Formula	Symmetry	Case	Functional	Volume [A^3/atom]
tetragonal Pt₄CoNi	P4/nmm, No. 129	2 + 2 superlattice	GGA-PBEsol	14
trigonal TaNbCrMoC₂	P3m1, No. 156	2 + 2 superlattice	r2SCAN meta-GGA	13
Rh5Pb	Cmmm	-	PET-OMat-S (machine-learned potential)	16
BaSrGaNbO6	R-3m	2 + 2 superlattice	HSE06 hybrid DFT	13